At the PET-OMat-S (machine-learned potential) level, Li₂ZnSnSTe₃ [Cm] shows a G_H of 14.21 GPa, an E_VRH of 36.80 GPa, a Poisson's ratio (Hill) of 0.294, a v_L (polycrystal) of 3.331 km/s, a speed of sound (shear waves, polycrystal) of 1.798 km/s and a Θ_D (elastic) of 194.6 K.
According to rVV10, ordered YOI₀.₇₅Br₀.₂₅ [Cm] has a G_H of 14.73 GPa, an E_VRH of 38.59 GPa and a Poisson's ratio (Hill) of 0.309.
At the SevenNet-l3i5 (machine-learned potential) level, Lu₄O₄HF₃ [Pm] shows a G_H of 60.96 GPa, an E_VRH of 159.4 GPa, a highest zone-center phonon frequency of the computed cell of 1046 cm-1, a LuOH–LuOF mixing energy (R3̄m endmembers as reference) of 25.73 meV per atom, a Poisson's ratio (Hill) of 0.307 and a v_L (polycrystal) of 4.877 km/s.
According to PET-MAD-S 1.6 (machine-learned potential), Ba₂CaSnSe₃S [Pm] has a G_H of 25.77 GPa, an E_VRH of 64.16 GPa, a highest zone-center phonon frequency of the computed cell of 201.8 cm-1, a Ba₂CaSnSe₄–Ba₂CaSnS₄ mixing energy (P2/m endmembers as reference) of 4.135 meV per atom, a Poisson's ratio (Hill) of 0.245 and a v_L (polycrystal) of 4.007 km/s.
According to PET-OMat-S (machine-learned potential), VNi₂Al₂Ga [I4/mmm] has a G_H of 65.91 GPa, an E_VRH of 172.7 GPa, a highest zone-center phonon frequency of the computed cell of 369.5 cm-1, a VNi₂Al₃–VNi₂Ga₃ mixing energy (P4/mmm endmembers as reference) of -18.26 meV per atom, a Poisson's ratio (Hill) of 0.310 and a v_L (polycrystal) of 6.157 km/s.
According to PET-OMat-S (machine-learned potential), MgGa₂Se₂Te₂ [P1] has a G_H of 16.47 GPa, an E_VRH of 41.36 GPa, a Poisson's ratio (Hill) of 0.256, a v_L (polycrystal) of 3.312 km/s, a speed of sound (shear waves, polycrystal) of 1.897 km/s and a Θ_D (elastic) of 202.2 K.
According to DFT (r2SCAN), ordered Si₀.₇₅Ge₀.₂₅C [P4̄3m] has a G_H of 192.3 GPa, an E_VRH of 446.0 GPa, a highest zone-center phonon frequency of the computed cell of 819.3 cm-1, a SiC–GeC mixing energy (F4̄3m endmembers as reference) of 5.812 meV per atom, a Poisson's ratio (Hill) of 0.160 and a Vickers hardness (empirical model) of 29.04 GPa.
According to PET-MAD-S 1.6 (machine-learned potential), CdZn3SeTe2S [Pm] has a G_H of 22.57 GPa, an E_VRH of 59.08 GPa, a highest zone-center phonon frequency of the computed cell of 266.8 cm-1, a CdZn₃SeTe₃–CdZn₃SeS₃ mixing energy (Amm2 endmembers as reference) of 23.96 meV per atom, a Poisson's ratio (Hill) of 0.309 and a v_L (polycrystal) of 3.909 km/s.
According to SevenNet-0+D3(BJ) (machine-learned potential), IrSnS [P2₁/c] has a G_H of 32.73 GPa, an E_VRH of 90.82 GPa, a Poisson's ratio (Hill) of 0.388, a v_L (polycrystal) of 4.173 km/s, a speed of sound (shear waves, polycrystal) of 1.789 km/s and a Θ_D (elastic) of 227.3 K.
According to MACE-MPA-0 (machine-learned potential), CaAg2GeSi [I4mm] has a G_H of 26.51 GPa, an E_VRH of 69.92 GPa, a c11 of 104.4 GPa, a c12 of 28.74 GPa, a c13 of 53.89 GPa and a c33 of 101.0 GPa.
According to EAM (force field), Pd₄AgAu₃ [R3̄m] has a G_H of 38.20 GPa, an E_VRH of 106.7 GPa, a c11 of 233.2 GPa, a c12 of 144.4 GPa, a c13 of 136.4 GPa and a c33 of 248.8 GPa.
According to DFT (PBEsol), Ca₄ZnCuO₆ [C2/m] has a G_H of 61.45 GPa, an E_VRH of 157.2 GPa, a largest single-site spin moment (m_max) of 0.505 Bohr magnetons, a Poisson's ratio (Hill) of 0.279, a v_L (polycrystal) of 6.842 km/s and a speed of sound (shear waves, polycrystal) of 3.786 km/s.
At the MACE-MPA-0 (machine-learned potential) level, ordered Hf₀.₅Zr₀.₅Li [P4mm] shows a G_H of 19.98 GPa, an E_VRH of 49.95 GPa, a c11 of 101.9 GPa, a c12 of 4.07 GPa, a c13 of 21.92 GPa and a c33 of 32.24 GPa.
According to DFT (r2SCAN), Mg2VO3 [C2/m] has a G_H of 126.4 GPa, an E_VRH of 305.5 GPa, a largest single-site spin moment (m_max) of 2.283 Bohr magnetons, a Poisson's ratio (Hill) of 0.209, a v_L (polycrystal) of 8.927 km/s and a speed of sound (shear waves, polycrystal) of 5.416 km/s.
At the PET-MAD-S 1.6 (machine-learned potential) level, Ta4Pd [I4/mmm] shows a G_H of 50.29 GPa, an E_VRH of 137.5 GPa, a c11 of 209.4 GPa, a c12 of 180.3 GPa, a c13 of 132.9 GPa and a c33 of 240.8 GPa.
According to PET-OMat-S (machine-learned potential), MgNb₂Ir₃ [P4/mmm] has a G_H of 77.78 GPa, an E_VRH of 205.0 GPa, a c11 of 295.8 GPa, a c12 of 130.5 GPa, a c13 of 142.4 GPa and a c33 of 265.1 GPa.
According to WC, ReAlPb [I4mm] has a G_H of 93.30 GPa, an E_VRH of 228.2 GPa, a c11 of 266.6 GPa, a c12 of 106.0 GPa, a c13 of 85.62 GPa and a c33 of 178.9 GPa.
At the PET-OMat-S (machine-learned potential) level, Au₂NiIn [I4/mmm] shows a G_H of 14.70 GPa, an E_VRH of 42.43 GPa, a c11 of 134.6 GPa, a c12 of 119.8 GPa, a c13 of 120.8 GPa and a c33 of 133.1 GPa.
According to DFT (PBEsol), HfPd₂Mn [I4/mmm] (remark: doubtful: differences from other cells or methods may come from unequal k-meshes, smearings or other settings) has a G_H of 69.68 GPa, an E_VRH of 183.5 GPa, a c11 of 212.5 GPa, a c12 of 133.2 GPa, a c13 of 136.9 GPa and a c33 of 280.1 GPa.
According to SevenNet-l3i5 (machine-learned potential), HfTiNbAu [P4mm] (remark: doubtful: it relaxed to a cell whose proportions differ from the given one's by over 8%) has a G_H of 24.09 GPa, an E_VRH of 68.35 GPa, a c11 of 167.6 GPa, a c12 of 123.7 GPa, a c13 of 134.0 GPa and a c33 of 142.9 GPa.
At the DFT (PBEsol) level, Ag₂SiSe₂Te [Cmc2₁] shows a G_H of 15.59 GPa, an E_VRH of 42.63 GPa, a Poisson's ratio (Hill) of 0.367, a v_L (polycrystal) of 3.617 km/s and a speed of sound (shear waves, polycrystal) of 1.656 km/s.
At the rVV10 level, BiAsTe₂S [P2/m] shows a G_H of 19.67 GPa, an E_VRH of 49.58 GPa and a Poisson's ratio (Hill) of 0.261.
At the PET-MAD-S 1.6 (machine-learned potential) level, BaPb3Se4 [Cmmm] shows a G_H of 24.38 GPa, an E_VRH of 62.25 GPa, a Poisson's ratio (Hill) of 0.277, a v_L (polycrystal) of 3.326 km/s, a speed of sound (shear waves, polycrystal) of 1.849 km/s and a Θ_D (elastic) of 194.6 K.
According to AM05, SrCaAgSb [F4̄3m] has a G_H of 24.92 GPa, an E_VRH of 61.75 GPa, a c11 of 76.17 GPa, a c12 of 21.10 GPa, a c44 of 23.31 GPa and a Poisson's ratio (Hill) of 0.239.